Simulation summary

1. gas-phase ligand exchange Mo(N(CH3)2)4 + BH3 → MoH(N(CH3)2)3 + BH2N(CH3)2: r²SCAN-D4//ωB97X-D3(BJ) (remark: not checked against measurements) TS enthalpy at 298 K relative to separated reactants (singlet pathway, step 2 of 2) -93.9 kJ/mol
2. exchange reaction MoO2Cl2(g) + Al(C2H5)3(g) → MoO2(C2H5)Cl(g) + Al(C2H5)2Cl(g): PBE0-D3(BJ)//ωB97X-D3(BJ) (remark: not checked against measurements; DFT didn't confirm the whole path; part of the path wasn't followed, so the barrier may be higher) 298 K enthalpy of the transition structure on the singlet PES relative to infinitely separated reactants -45.6 kJ/mol